First-principles data

compound	method	remark	result
cubic SnTe(100) deposited on tetragonal GeO2(100)	r²SCAN+rVV10	-	ideal work of separation (W_sep) 0.49 J/m2; shortest interfacial contact distance 2.69 Å; dipole potential step across the interface -1.27 eV
WGe2/CdSe(0001) Schottky junction	r²SCAN with HSE06 band edges	this method failed a lab check: a barrier's change between two contacts on one III–V crystal; this method failed a lab check: a barrier's change between two nitrides or other such compounds on Si or Ge	Φ_Bn -0.60 eV; Φ_Bp 2.02 eV